First-principles data

At the PET-OMAD-S (machine-learned potential) level, a neutral Zr vacancy (site 2 of 2) in Zr3Pd3Zn2Al in Amm2 (27-atom cell, from the pure elements) shows an E_form of 3.05 eV.

According to PBEsol, a neutral Mo-site vacancy (14-fold site) in Zr2Mo3Si4 in P2_1/c (relative to the pure elements, supercell of 36 atoms) has an E_form of 2.02 eV.

According to rVV10, a neutral B interstitial defect in TiNbZn4 in F-43m (relative to the pure elements, supercell of 24 atoms) (remark: doubtful: it includes the strain energy of another functional's geometry) has an E_form of 1.63 eV.

At the PET-OMAD-S (machine-learned potential) level, a neutral N interstitial defect in La5Sn3Cl in P6_3/mcm (relative to the pure elements, supercell of 36 atoms) shows an E_form of -1.27 eV.

At the HSE06 level, a neutral S-on-Se antisite defect (site 2 of 2) in Pb5S2Se2Te in Cm (relative to the pure elements, supercell of 30 atoms) (remark: doubtful: it includes the strain energy of another functional's geometry) shows an E_form of 0.16 eV.

According to r2SCAN, a neutral Ir-site vacancy (site 3 of 3) in MgMo4Ir5 in P4/mmm (relative to the pure elements, supercell of 40 atoms) (remark: doubtful) has an E_form of 3.41 eV.

At the BEEF-vdW level, a neutral Zn vacancy (site 1 of 3) in LaZn4 in Cmcm (30-atom cell, Zn-rich) (remark: doubtful: it includes the strain energy of another functional's geometry) shows an E_form of 1.00 eV.

According to PBEsol, a neutral Li-site vacancy in Li6PO5Cl in F-43m (relative to the pure elements, supercell of 52 atoms) has an E_form of 4.69 eV.

According to PBEsol, a neutral Sc-on-Sb antisite defect (site 1 of 3) in Sc4Sb3Se in Pmm2 (relative to the pure elements, supercell of 32 atoms) has an E_form of 3.73 eV.

According to HSE06, a neutral Co-on-Sc antisite in ScCoBN in P4/nmm (32-atom cell, from the pure elements) (remark: doubtful: it includes the strain energy of another functional's geometry) has an E_form of 3.46 eV.

At the r2SCAN+D3(BJ)-ATM level, a neutral Ca vacancy in Ca2CdI6 in P-31m (27-atom cell, from the pure elements) (remark: doubtful: it includes the strain energy of another functional's geometry) shows an E_form of 7.15 eV.

At the PBEsol level, a neutral Ti-on-Al antisite defect (next to 9 Al and 3 Ti) in TiAgAl3 in R3m (relative to the pure elements, supercell of 35 atoms) shows an E_form of -0.42 eV.

According to r2SCAN, a neutral V-on-Pd antisite (site 4 of 5) in VPd14Al in P4/mmm (32-atom cell, from the pure elements) has an E_form of -0.99 eV.

At the PBEsol level, a neutral O-site vacancy (3-fold site) in MgTi4O8 in I-4m2 (relative to the pure elements, supercell of 26 atoms) shows an E_form of 5.80 eV.

According to r2SCAN+D3(BJ)-ATM+SOC, a neutral Ag vacancy in HfPd2Ag in P4/mmm (32-atom cell, from the pure elements) (remark: doubtful: it includes the strain energy of another functional's geometry) has an E_form of 1.18 eV.

At the mBEEF level, a neutral K-site vacancy in RbK2Ag3Sb2 in R-3m (relative to the pure elements, supercell of 32 atoms) (remark: doubtful: it includes the strain energy of another functional's geometry) shows an E_form of 2.03 eV.